Calculated properties

[r2SCAN] Al1 La2 O6 Sc1 in R3, rhombohedral: lattice parameter a = 5.518 angstrom, c lattice constant = 15.24 angstrom